Computed values

TASK predicts that an O vacancy near the SiO$_{2}$/strained-Si$_{0.75}$Ge$_{0.25}$(110) interface, strain set by Si (at a depth of 0.3 Å in amorphous SiO$_{2}$ from interface 1) (remark: one site in one model; shallow levels aren't counted) has a charge state stable throughout the band gap of Si$_{0.75}$Ge$_{0.25}$ of 0.00 e.